First-principles data

## Ni$_{23}$Ge$_6$Se$_4$ in Amm2, no. 38
r2SCAN+rVV10 results
net spin moment: 0.00 μB per atom

## Sr$_2$Ca$_2$Be$_3$(SO$_4$)F$_{12}$ in P1, no. 1
r2SCAN+rVV10 results
volume per atom: 11.9 Å^3/atom

## tetragonal K1 O2 Si1 Te2 Ti4 in #123
r²SCAN results
volume per atom: 19.5 Å^3/atom

## KLa3Te4 in R-3m
r²SCAN results
calculated density: 5.48 g cm⁻³
energy above the convex hull of competing phases: 6 meV per atom
crystal binding energy relative to isolated atoms: 4.51 eV/atom
total DOS at the Fermi energy: 0.47 per eV per atom

## Ga$_3$Ge$_2$As$_3$ in I2$_1$3, no. 199
a learned potential, on slabs that it relaxed and DFT didn't results
weighted surface energy ⟨γ⟩ from the Wulff construction (slabs optimised with an ML potential, not with DFT): 0.92 J m⁻²
area fraction of the dominant facet family in the Wulff shape (MLIP-relaxed slabs, no DFT relaxation): 72 %
Wulff shape flatness (MLIP-relaxed slabs, no DFT relaxation): 1
Wulff shape elongation (MLIP-relaxed slabs, no DFT relaxation): 1
Wulff shape sphericity (MLIP-relaxed slabs, no DFT relaxation): 0.95

## Ca3ReN3 in P63/m
r²SCAN results
volume per atom: 17.1 Å^3/atom

## Cs$_2$Pd$_6$B$_3$ in P$\bar{3}$, no. 147
r²SCAN results
calculated E$_{gap}$: 0.00 eV

## Zn$_4$Ti$_3$Ge$_3$O$_{16}$ in P$\bar{1}$, no. 2
r²SCAN results
net spin moment: 0.00 μB per atom